With r²SCAN+rVV10, we obtain for monoclinic Ba₃Si₂P₄ in C2/c (at 600 K) a 50% thermal conductivity accumulation frequency at 100 nm grain size of 52 cm^-1 and a 90% thermal conductivity accumulation frequency at 100 nm grain size of 175 cm^-1.
With r2SCAN, we obtain for CuGaF6 in R-3 (at 600 K) a 50% thermal conductivity accumulation frequency at 100 nm grain size of 92 cm^-1 and a 90% thermal conductivity accumulation frequency at 100 nm grain size of 218 cm^-1.
Calculations on monoclinic NdCrOS₂ in C2/m (at 600 K) with r2SCAN yield a 50% thermal conductivity accumulation frequency at 100 nm grain size of 86 cm^-1 and a 90% thermal conductivity accumulation frequency at 100 nm grain size of 261 cm^-1.
With r²SCAN+rVV10, we obtain for orthorhombic ordered Cd₀.₅Zn₀.₅Se in Pmn2₁ (at 300 K) a 50% thermal conductivity accumulation frequency at 100 nm grain size of 48 cm^-1 and a 90% thermal conductivity accumulation frequency at 100 nm grain size of 109 cm^-1.
With r2SCAN, we obtain for monoclinic ZrAs₂O₇ in C2/c (at 600 K) a 50% thermal conductivity accumulation frequency at 100 nm grain size of 64 cm^-1 and a 90% thermal conductivity accumulation frequency at 100 nm grain size of 303 cm^-1.
Calculations on kotoite-type Ni₃(BO₃)₂ (at 600 K) with r²SCAN+U yield a 50% thermal conductivity accumulation frequency at 100 nm grain size of 103 cm^-1 and a 90% thermal conductivity accumulation frequency at 100 nm grain size of 250 cm^-1.
Calculations on monoclinic Sc₂Te₃ in C2/m (at 600 K) with r²SCAN+rVV10 yield a 50% thermal conductivity accumulation frequency at 100 nm grain size of 45 cm^-1 and a 90% thermal conductivity accumulation frequency at 100 nm grain size of 119 cm^-1.
With r²SCAN+rVV10, we obtain for rhombohedral NiMnTeS in R3m (at 300 K) a 50% thermal conductivity accumulation frequency at 100 nm grain size of 41 cm^-1 and a 90% thermal conductivity accumulation frequency at 100 nm grain size of 92 cm^-1.